Calculated properties

## BaBrOTl [C2/m, no. 12]
rev-vdW-DF2 results
cell volume per atom: 31.3 Å3/atom

## Al5SnZr2 [P4/mmm, no. 123]
r2SCAN results
B0: 106 GPa

## WSe2:Ta ([Ta] = 10^20.7 cm⁻³, growth temperature 900 °C, anion share 0.5)
VASP (PBEsol) results
remark: an upper limit
log10(compensating charge concentration [cm^-3]): 12

## LN-type zinc metastannate
HSE06 results
computed band gap Eg: 3.21 eV
observed: band gap = 3.4 eV

## Pb2Cd(BO3)2 [P-3]
r2SCAN results
electron effective mass: 1.48 m_0

## Cu2Si2Th [I4/mmm, no. 139], (103) surface plane
RPBE results
remark: on (103), nearest to Si
RPBE activation energy for N2 dissociation from the gas phase: 0.85 eV
RPBE activation energy for N2* dissociation: 1.02 eV
DFT-RPBE transition state energy for dissociative chemisorption of N2: 0.85 eV

## CF2OTh2 [P-4m2, no. 115]
r2SCAN+rVV10 results
ΔHf: -3.12 eV atom⁻¹

## Cu: the Cu(111) surface with 3 O added, structure d30a51
Our DFT code (PBEsol) results
energy relative to the starting structure: 0.67 eV